DFT results

ZrSeTe in Cm, 2D sheet, layer count 1
functional: r2SCAN+D3(BJ)
ionization potential: 5.01 eV

Mg2CdHgTe4 in P3m1, (11-20) surface, 9.2 Å film
functional: vdW-DF2
ionization potential: 5.50 eV

La$_{2}$NSeF in C2/m, (110) slab, 3.8 Å thick
functional: PBEsol
remark: doubtful: the cells may differ in a second way, such as a distortion that only some of them made, so their differences needn't come from the stated change
ionization potential: 3.64 eV

perovskite calcium metaplumbate, (100) slab, 5.9 Å thick
functional: HISS
ionization potential: 7.09 eV

Ca2PbBr6, neutral Pb-on-Ca antisite in a sheet, 27-atom cell
functional: r2SCAN
ionization potential: 7.32 eV

SrCuNiF$_{6}$ (strontium copper nickel fluoride) in C2, (100) slab, 5.4 Å thick
functional: HISS
ionization potential: 9.47 eV

Rb$_{2}$SrSnTe$_{4}$ (rubidium strontium tin telluride) in I-42m, (001) slab, 19.9 Å thick
functional: SCAN+rVV10
ionization potential: 5.38 eV

ZrNH in F-43m, (110) slab, 5.3 Å thick
functional: r2SCAN+SOC
ionization potential: 4.74 eV

AsP in P3m1, 2D sheet, layer count 4
functional: LDA
remark: doubtful: the smearing may have much effect on the result
ionization potential: 5.25 eV

In2Te3, sheet
functional: HSE12
remark: doubtful
ionization potential: 5.50 eV

Fr$_{2}$PoCl$_{4}$Br$_{2}$ in I4/mmm, (100) slab, 7.7 Å thick
functional: MS1
ionization potential: 6.90 eV

InGaSe$_{2}$ (indium gallium selenide) in P3m1, 2D sheet, layer count 3
functional: HSE06@PBE
remark: doubtful
ionization potential: 5.71 eV